DFT results

According to HSE06 on r2SCAN geometries, a Zn atom (bonded to 4 O; 3.74 Å from the defect) at an O vacancy holding one H (charge +1; as H on metal; the missing O was bonded to 3 In and 1 Zn; nearest metals In at 2.1 Å, Zn at 2.4 Å, In at 2.6 Å, In at 2.7 Å and In at 3.0 Å) in amorphous ternary oxide containing indium and zinc in a mole ratio of 2 to 1 (remark: such values missed their lab check; a learned potential made the glass; includes a lasting rearrangement of the glass) has a ⁶⁷Zn quadrupole coupling C_Q (eQV_zz/h) of 24.1 MHz. According to DFT (r2SCAN), a Zn atom (bonded to 4 O at 1.90 to 2.16 Å) in amorphous ternary oxide containing indium and zinc in a mole ratio of 1 to 2 (defect-free, quenched sample 6) (remark: such values missed their lab check; a learned potential made the glass) has a ⁶⁷Zn quadrupole coupling C_Q (eQV_zz/h) of -30.0 MHz and a η (EFG) of 0.67. At the HSE06 on r2SCAN geometries level, a Zn atom (bonded to 4 O; 3.71 Å from the defect) at an O vacancy with one H 2.3 Å away (charge -1; as H on metal; the missing O was bonded to 1 In and 4 Zn; the metals nearest to the vacant site are Zn at 1.5 Å, Zn at 1.7 Å, Zn at 2.0 Å, Zn at 2.4 Å and In at 2.4 Å) in amorphous ternary oxide containing indium and zinc in a mole ratio of 1 to 5 (remark: such values missed their lab check; a learned potential made the glass; it may ionize in a larger cell; metals trap two of the electrons, and in HSE06 such forms are almost never as stable as charge +1) shows a ⁶⁷Zn quadrupole coupling C_Q (eQV_zz/h) of -28.8 MHz. At the LAK on r2SCAN geometries level, a Zn atom (bonded to 4 O; 3.67 Å from the defect) at an O vacancy (charge 0; the missing O was bonded to 4 Zn; nearest metals Zn at 1.4 Å, Zn at 1.4 Å, Zn at 1.7 Å, Zn at 3.1 Å and Zn at 3.4 Å) in amorphous Ga-Zn oxide (Ga:Zn = 1:2) (remark: such values missed their lab check; a learned potential made the glass) shows a ⁶⁷Zn quadrupole coupling C_Q (eQV_zz/h) of 18.4 MHz. According to HSE06 on r2SCAN geometries, a Zn atom (bonded to 4 O; 2.37 Å from the defect) at interstitial H (charge -1; as a hydroxyl; nearest metals Zn at 2.3 Å, Zn at 2.4 Å, Zn at 2.5 Å, Zn at 2.6 Å and In at 2.8 Å) in amorphous In-Ga-Zn oxide (In:Ga:Zn = 2:1:3) (remark: such values missed their lab check; a learned potential made the glass; metals trap two of the electrons, and in HSE06 such forms are almost never as stable as charge +1; includes a lasting rearrangement of the glass) has a ⁶⁷Zn quadrupole coupling C_Q (eQV_zz/h) of 25.4 MHz. According to LAK on r2SCAN geometries, a Zn atom (bonded to 5 O; 3.78 Å from the defect) at an O vacancy (charge 0; the missing O was bonded to 3 In; nearest metals In at 1.5 Å, In at 2.2 Å, In at 2.6 Å, In at 3.5 Å and Zn at 3.5 Å) in amorphous InGaZnO_x (In/Ga/Zn molar ratio 5/1/6) (remark: such values missed their lab check; a learned potential made the glass; includes a lasting rearrangement of the glass) has a ⁶⁷Zn quadrupole coupling C_Q (eQV_zz/h) of -24.6 MHz. At the HSE06 on r2SCAN geometries level, a Zn atom (bonded to 4 O at 1.91 to 2.01 Å) in amorphous InGaZnO_x (In/Ga/Zn molar ratio 3/1/1) (defect-free, quenched sample 6) (remark: such values missed their lab check; a learned potential made the glass) shows a ⁶⁷Zn quadrupole coupling C_Q (eQV_zz/h) of 17.2 MHz. At the DFT (r2SCAN) level, a Zn atom (bonded to 4 O; 3.42 Å from the defect) at interstitial H (charge -1; as H on metal; nearest metals Zn at 1.5 Å, Zn at 2.0 Å, Zn at 2.7 Å, Zn at 2.8 Å and Zn at 3.0 Å) in amorphous Ga-Zn oxide (Ga:Zn = 1:5) (remark: such values missed their lab check; a learned potential made the glass; usually not the lowest form at this charge; the sign means little, as η is near 1) shows a ⁶⁷Zn quadrupole coupling C_Q (eQV_zz/h) of -20.9 MHz and a η (EFG) of 0.96. According to HSE06 on r2SCAN geometries, a Zn atom (bonded to 4 O; 2.86 Å from the defect) at interstitial H (charge +1; as a hydroxyl; nearest metals Zn at 2.5 Å, Zn at 2.5 Å, In at 2.6 Å, Zn at 2.9 Å and Zn at 2.9 Å) in amorphous ternary oxide containing indium and zinc in a mole ratio of 1 to 1 (remark: such values missed their lab check; a learned potential made the glass) has a ⁶⁷Zn quadrupole coupling C_Q (eQV_zz/h) of 27.2 MHz. According to HSE06 on r2SCAN geometries, a Zn atom (bonded to 4 O at 1.95 to 2.09 Å) in amorphous Ga-Zn oxide (Ga:Zn = 2:1) (defect-free, quenched sample 5) (remark: such values missed their lab check; a learned potential made the glass) has a ⁶⁷Zn quadrupole coupling C_Q (eQV_zz/h) of 22.2 MHz. According to LAK on r2SCAN geometries, a Zn atom (bonded to 5 O; to 4 O without the defect; 3.98 Å from the defect) at interstitial H (charge -1; as a hydroxyl; nearest metals Zn at 2.6 Å, Zn at 2.6 Å, Zn at 2.6 Å, Ga at 2.7 Å and Zn at 2.7 Å) in amorphous InGaZnO_x (In/Ga/Zn molar ratio 1/3/6) (remark: such values missed their lab check; a learned potential made the glass; metals trap two of the electrons, and in HSE06 such forms are almost never as stable as charge +1; includes a lasting rearrangement of the glass; the sign means little, as η is near 1) has a ⁶⁷Zn quadrupole coupling C_Q (eQV_zz/h) of -13.7 MHz. According to LAK on r2SCAN geometries, a Zn atom (bonded to 4 O; 3.37 Å from the defect) at an O vacancy holding one H (charge +1; as H on metal; the missing O was bonded to 2 Ga and 2 Zn; nearest metals Zn at 1.7 Å, Ga at 1.9 Å, Ga at 2.3 Å, Zn at 2.4 Å and Ga at 3.4 Å) in amorphous InGaZnO_x (In/Ga/Zn molar ratio 1/3/2) (remark: such values missed their lab check; a learned potential made the glass; the sign means little, as η is near 1) has a ⁶⁷Zn quadrupole coupling C_Q (eQV_zz/h) of 25.6 MHz. At the DFT (r2SCAN) level, a Zn atom (neighbours O at 1.98, 2.02, 2.16 and 2.18 Å; H at 1.68 Å; nearest metal Ga at 2.75 Å; 1.68 Å from the defect) at interstitial H (charge -1; as H on metal; nearest metals Zn at 1.7 Å, Ga at 1.7 Å, Zn at 2.8 Å, Ga at 3.1 Å and Ga at 3.1 Å) in amorphous ternary oxide containing gallium and zinc in a mole ratio of 5 to 1 (remark: such values missed their lab check; a learned potential made the glass; usually not the lowest form at this charge) shows a ⁶⁷Zn quadrupole coupling C_Q (eQV_zz/h) of 20.1 MHz and a η (EFG) of 0.32. According to LAK on r2SCAN geometries, a Zn atom (bonded to 4 O and 1 H; to 4 O without the defect; 1.91 Å from the defect) at an O vacancy holding one H (charge -1; as H on metal; the missing O was bonded to 1 In, 1 Ga and 2 Zn; nearest metals Zn at 1.3 Å, Ga at 1.9 Å, Zn at 1.9 Å, In at 2.6 Å and Ga at 3.2 Å) in amorphous InGaZnO4 (cooled at 3 K/ps) (remark: such values missed their lab check; a learned potential made the glass; it may ionize in a larger cell; metals trap two of the electrons, and in HSE06 such forms are almost never as stable as charge +1) has a ⁶⁷Zn quadrupole coupling C_Q (eQV_zz/h) of 20.4 MHz. According to HSE06 on r2SCAN geometries, a Zn atom (bonded to 3 O; to 4 O without the defect; 2.86 Å from the defect) at an O vacancy (charge +2; the missing O was bonded to 1 In, 2 Ga and 1 Zn; nearest metals In at 2.3 Å, Ga at 2.3 Å, Ga at 2.4 Å, Zn at 2.9 Å and Ga at 3.0 Å) in amorphous In-Ga-Zn oxide (In:Ga:Zn = 3:2:1) (remark: such values missed their lab check; a learned potential made the glass) has a ⁶⁷Zn quadrupole coupling C_Q (eQV_zz/h) of 44.9 MHz. At the HSE06 on r2SCAN geometries level, a Zn atom (bonded to 3 O at 1.86 to 1.99 Å) in amorphous ternary oxide containing gallium and zinc in a mole ratio of 1 to 1 (defect-free, quenched sample 5) (remark: such values missed their lab check; a learned potential made the glass) shows a ⁶⁷Zn quadrupole coupling C_Q (eQV_zz/h) of 41.4 MHz. At the HSE06 on r2SCAN geometries level, a Zn atom (bonded to 5 O; to 4 O without the defect; 2.19 Å from the defect) at an O vacancy (charge +2; the missing O was bonded to 1 In and 2 Zn; nearest metals Zn at 2.2 Å, In at 2.2 Å, Zn at 2.2 Å, Zn at 2.5 Å and Zn at 2.8 Å) in amorphous ternary oxide containing indium and zinc in a mole ratio of 1 to 3 (remark: such values missed their lab check; a learned potential made the glass) shows a ⁶⁷Zn quadrupole coupling C_Q (eQV_zz/h) of 28.1 MHz. According to DFT (r2SCAN), a Zn atom (bonded to 4 O at 1.93 to 2.00 Å) in amorphous InGaZnO_x (In/Ga/Zn molar ratio 1/1/4) (defect-free, quenched sample 5) (remark: such values missed their lab check; a learned potential made the glass; the sign means little, as η is near 1) has a ⁶⁷Zn quadrupole coupling C_Q (eQV_zz/h) of 16.3 MHz and a η (EFG) of 0.90. According to LAK on r2SCAN geometries, a Zn atom (bonded to 5 O; to 4 O without the defect; 2.57 Å from the defect) at an O vacancy holding one H (charge -1; as H on metal; the missing O was bonded to 2 Ga; nearest metals Ga at 1.9 Å, Ga at 2.3 Å, Zn at 2.6 Å, Ga at 2.9 Å and Zn at 3.0 Å) in amorphous InGaZnO_x (In/Ga/Zn molar ratio 1/4/1) (remark: such values missed their lab check; a learned potential made the glass; metals trap two of the electrons, and in HSE06 such forms are almost never as stable as charge +1) has a ⁶⁷Zn quadrupole coupling C_Q (eQV_zz/h) of 24.1 MHz.